HSE run on monoclinic SrCa(O2)2 [C2/m] finished: computed band gap = 4.9 eV
r²SCAN run on hexagonal Hf2Fe3Co [P63/mmc] finished: shear modulus = 81 GPa, Young's modulus = 207 GPa
r²SCAN run on hexagonal Ta4Cu3 [P6/mmm], (10-11) surface finished: work function = 4.0 eV
r²SCAN run on monoclinic SrBiO3 [P21/c], (1 1 1) surface finished: adsorption energy of CO on a metal or metalloid ion = -0.22 eV
r²SCAN+rVV10 run on tetragonal SrNi4As2 [P42/mnm] finished: bulk modulus = 133 GPa
r²SCAN+rVV10 run on triclinic RuIn32As7P24 [P1] finished: volume = 26 Å³ per atom
r²SCAN, with faces that a learned potential relaxed and DFT didn't run on monoclinic Y2O3 [C2/m] finished: formation energy of a 5 nm particle, from slabs that a learned potential relaxed and DFT didn't = -3.694 eV per atom
r²SCAN run on monoclinic Ba2NdBiO6 [C2/m] finished: density = 7.19 g/cm³, energy above competing phases = -69 meV/atom